DFT results

1. calcium hexafluorotitanate (CaTiF₆) (space group Fm3̄m, cubic): HSE06 high-frequency dielectric constant 1.97, refr. index 1.40, n_max − n_min 0.000, reflectivity below the band gap 0.028, high-frequency polarizability α_∞ 8.15 Å³ per formula unit
2. Ca₂GeS₄ (space group Pnma, orthorhombic): HSE06 high-frequency dielectric constant 4.17, refr. index 2.04, n_max − n_min 0.095, reflectivity below the band gap 0.117, high-frequency polarizability α_∞ 21.5 Å³ per formula unit
3. GeP₂S₆ (space group R3, rhombohedral): r²SCAN and r²SCAN+rVV10 high-frequency dielectric constant 7.14, ε_ion 4.91, refr. index 2.67, n_max − n_min 0.601, reflectivity below the band gap 0.207, high-frequency polarizability α_∞ 30.7 Å³ per formula unit
4. RbLiCrO4 (space group P31c): HSE06 high-frequency dielectric constant 2.63, refr. index 1.62, n_max − n_min 0.005, reflectivity below the band gap 0.056, high-frequency polarizability α_∞ 9.61 Å³ per formula unit
5. α-LiFeO2-type lithium indium oxide: r2SCAN high-frequency dielectric constant 3.96, ε_ion 17.8, refr. index 1.99, n_max − n_min 0.003, reflectivity below the band gap 0.110, high-frequency polarizability α_∞ 5.17 Å³ per formula unit
6. Ga₂Mg₂S₄Se (space group P3̄m1, trigonal): r²SCAN and r²SCAN+rVV10 high-frequency dielectric constant 5.42, ε_ion 4.23, refr. index 2.33, n_max − n_min 0.048, reflectivity below the band gap 0.159, high-frequency polarizability α_∞ 26.3 Å³ per formula unit
7. SSeSr₄Te₂ (space group P2/m, monoclinic): HSE06 high-frequency dielectric constant 4.93, refr. index 2.22, n_max − n_min 0.011, reflectivity below the band gap 0.144, high-frequency polarizability α_∞ 35.4 Å³ per formula unit
8. Zn2SnSiP4 (space group I-4): HSE06 high-frequency dielectric constant 9.28, refr. index 3.05, n_max − n_min 0.014, reflectivity below the band gap 0.256, high-frequency polarizability α_∞ 29.0 Å³ per formula unit